First-principles data

| crystal | symmetry | functional | formation energy [eV per atom] |
|---|---|---|---|
| Cs$_{2}$Dy$_{4}$O$_{7}$ | P$\bar{3}$1m | r²SCAN | -3.25 |